{"formula": "gaseous NiI(NH2)⁺", "case": "doublet, rearranged, cation of: amidoiodonickel", "xc": "B2GP-PLYP-D3(BJ)//ωB97X-D3(BJ)", "remark": "a ground state's spin is unsure", "electronic energy of the quartet relative to the doublet [eV]": 0.80}
{"formula": "uncovered (0001) face of ruthenium", "case": "C atom (in C4H10AlO; bonded to 3 H and C; one of 2 alike) of reacted AlMe2(OiPr) (split into C4H10AlO (on Ru) and CH3 (on Ru)), coverage = 0.99/nm2", "xc": "r²SCAN ΔSCF on r²SCAN+rVV10 geometries", "remark": "not checked against measurements; other products may be lower; a charge-transfer final state, so the main line may lie higher", "core-level C 1s binding-energy shift (relative to C bonded to 3 H and C in gaseous AlMe2(OiPr), after adding the adsorbate-free surface's work function) [eV]": -0.33, "final-state (screening) part of the C 1s shift (relative to C bonded to 3 H and C in gaseous AlMe2(OiPr), after adding the adsorbate-free surface's work function) [eV]": -1.68}